With RPBE//rev-vdW-DF2, we obtain for the reaction Ir(CH3)(CO)3* + H* → Ir(CO)3* + CH4* on Al/Ir-terminated IrAl(110) (remark: this method puts whole depositions too far uphill) a ΔEr (each adsorbed species calculated separately) of -0.41 eV.
With rev-vdW-DF2, we obtain for the elementary step Si2H6* → SiH3SiH2* + H* on (CH3)3CN-covered Mo(110) with 2.9 preadsorbed (CH3)3CN per nm² (surface cell area 1.75 nm²) (remark: not checked against measurements; it may split as it lands; an adsorbed state may be short-lived) a ΔEr (each adsorbed species calculated separately) of -2.71 eV.
With optB88-vdW//r2SCAN+rVV10, we obtain for the reaction [C6H17N2Si]* + HfCl4 → Cl* + [C6H17N2Si]HfCl3* at a full inhibitor layer of bis(dimethylamino)dimethylsilane (bound by SiMe2(NMe2)2 → SiC6H17N2* + ½ H2; 1.9 per nm²) on Ru (0001), bare (1.57 nm² supercell) (remark: not checked against measurements) an E(adsorbed products) − E(separated reactants) of -0.75 eV.
With rev-vdW-DF2//r2SCAN+rVV10, we obtain for the reaction SiMe3(NHSiMe3) → C6H18NSi2* + H* (by C-H scission; SiMe3(NHSiMe3) = hexamethyldisilazane) on W (110), bare (1.13 nm² supercell) (remark: not checked against measurements) an E(adsorbed products) − E(separated reactants) of -2.07 eV.
Calculations on the reaction Rh(hfac)(CO)2* + O* → Rh(hfac)(CO)* + CO2* on Rh(111) (hfac: hexafluoroacetylacetonate) with optB88-vdW//rev-vdW-DF2 (remark: this method puts whole depositions too far uphill) yield a ΔEr (each adsorbed species calculated separately) of 0.94 eV.
With r2SCAN+rVV10//rev-vdW-DF2, we obtain for the reaction Rh(Me-amd)(CO)2* + H* → Rh(CO)2* + HMe-amd* on Si-terminated MnP-type RhSi(011) (axes b < a < c) (HMe-amd: N,N'-dimethylacetamidine, Me-amd: N,N'-dimethylacetamidinate) (remark: this method puts whole depositions too far uphill) a ΔEr (each adsorbed species calculated separately) of -0.52 eV.
Calculations on the reaction C2H2* → 2 CH* on N-terminated ε-TaN(10-11) with r2SCAN+rVV10//rev-vdW-DF2 (remark: not checked against measurements) yield a ΔEr (each adsorbed species calculated separately) of -0.49 eV.
Calculations on the reaction [CH3O]* + Ru(PhEt)(Et-chd) → [CH3O]Ru(PhEt)* + Et-chd (Ru(PhEt)(Et-chd) = (1-ethyl-1,4-cyclohexadiene)(ethylbenzene)ruthenium) at a full inhibitor layer of trimethoxy(propyl)silane (bound by Si(nPr)(OMe)3 → SiC5H13O2* + CH3O*; 1.7 per nm²) on bare (100) face of TiN (1.78 nm² supercell) with r2SCAN+rVV10 (remark: not checked against measurements; a spectator ligand has slipped on or left its metal) yield an E(adsorbed products) − E(separated reactants) of -0.02 eV.
With optB88-vdW//rev-vdW-DF2, we obtain for the decomposition of surface-bound C2H2 to surface-bound CHC and hydrogen adatom on Cu(111) (remark: not checked against measurements) a ΔEr (each adsorbed species calculated separately) of 0.65 eV.
With optB88-vdW//rev-vdW-DF2, we obtain for CH2CH* ⟶ CH2C* + H* at the Al-terminated (110) facet of γ-phase TiAl (remark: not checked against measurements) a ΔEr (each adsorbed species calculated separately) of -0.46 eV.
With r2SCAN+rVV10, we obtain for the reaction Cl* + H* → HCl(g) (recombinative desorption) at the two atoms of one dimer (Si-Cl and Si-H) on otherwise clean Si(001) surface in its 2×1 reconstruction under −1.5% in-plane strain (2.29 nm² surface cell) (remark: not checked against measurements) a ΔE_rxn (separated products) of 2.89 eV.
With ωB97M-V//r2SCAN+rVV10, we obtain for the reaction [CHO2]* + Ru(EtCp)2 → EtCp* + [CHO2]Ru(EtCp) (Ru(EtCp)2 = bis(ethylcyclopentadienyl)ruthenium) at a full inhibitor layer of HCOOH (bound by HCOOH + OH* → CHO2* + H2O; 1.4 per nm²) on SiOCH, modeled as methylated amorphous SiO2 with 2.8 Si-CH3 and 1.4 OH per nm² (1.45 nm² supercell) (remark: not checked against measurements; one patch of a glass that a learned potential made; the slab may have a lower form) an E(adsorbed products) − E(separated reactants) of 1.91 eV and a reaction energy from the separated reactants to the separated products of 2.74 eV.
Calculations on CH3N(ads) → CH3(ads) + N(ads) on Si-terminated tetragonal WSi2(112) with optB88-vdW//rev-vdW-DF2 (remark: not checked against measurements) yield a ΔEr (each adsorbed species calculated separately) of -0.83 eV.
Calculations on scission of surface-bound CH3CH2C(O)CCHCHC into surface-bound CH3CH2CO and CCHCHC on Co(0001) with optB88-vdW//rev-vdW-DF2 (remark: not checked against measurements) yield a ΔEr (each adsorbed species calculated separately) of 0.25 eV.
With r2SCAN+rVV10//rev-vdW-DF2, we obtain for the decomposition of surface-bound CH3CHC to surface-bound CH2CHC and hydrogen adatom on Ir(111) (remark: not checked against measurements) a ΔEr (each adsorbed species calculated separately) of -0.01 eV.
With optB88-vdW//r2SCAN+rVV10, we obtain for the reaction O-H* + HfCl4 → O-HfCl3* + HCl on amorphous RuO2 film on Ru(0001) bearing 3.8 OH/nm² (model of the native oxide on Ru) (1.57 nm² supercell) (remark: not checked against measurements; its electronic state is in doubt; one patch of a glass that a learned potential made) an E(adsorbed products) − E(separated reactants) of -0.93 eV, a reaction energy from the separated reactants to the separated products of -0.48 eV and a by-product desorption energy of 0.45 eV.